Simulation summary

[CHGNet 0.3.0 (machine-learned potential)] fluorite-type SrCl2 (Fm-3m), +1% biaxial strain in the (001) plane: energy relative to the unstrained cell = 1.143 meV/atom, mean in-plane stress, positive in tension = 0.613 GPa
[PET-OMat-S (machine-learned potential)] L10 CuNi, (001) plane strained biaxially by -1.6%: energy relative to the unstrained cell = 3.176 meV/atom, mean in-plane stress, positive in tension = -2.992 GPa
[SCAN] CrMoNi6 (Pmm2): net moment = 0.33 μB per atom
[r2SCAN] trigonal Zr2HfCN2 (No. 156): density of states within about 0.2 eV of the Fermi level = 0.275 states/eV per atom
[PBEsol] rhombohedral VTiCSi (No. 160): density of states within about 0.2 eV of the Fermi level = 0.794 states/eV per atom, mean Fermi velocity = 2.835 10⁵ m/s
[PBE] CoCu3In4 (P3m1): net moment = 0.15 μB per atom
[PBE] trigonal PbSiGe2 (No. 156), at a pressure of 1.5 GPa: volume = 26.3 Å³ per atom
[PBE] GaTe, two-dimensional crystal: ionization potential = 5.08 eV
[PBE] tetragonal Pb2TeS (No. 115) (remark: without LO-TO splitting): top optical phonon = 176 cm⁻¹
[PET-MAD-S 1.6 (machine-learned potential)] Ti2W5 (Fmmm): bulk modulus = 193 GPa
[AM05] HfVS2Se2, sheet: net moment = 0.17 μB per atom
[LDA] monoclinic Nb2TaCN2 (No. 5), (100) plane strained biaxially by +3.6%: lattice constant a = 6.277 Å, lattice constant b = 5.288 Å, lattice constant c = 4.242 Å, density = 10.06 g/cm³, mean distance to the nearest neighbour = 2.187 Å, shortest distance from N to its first shell of neighbours = 2.181 Å